compound, space group, system, method, remark, largest spin moment on one atom [μB]
Cl6KLiMn, "P312, trigonal", "(11-20) surface plane, 12.5 Å slab", r2SCAN+rVV10, -, 2.999
CuMnRbSTe, "C222_1, orthorhombic", -, LDA, not the ground state, 3.994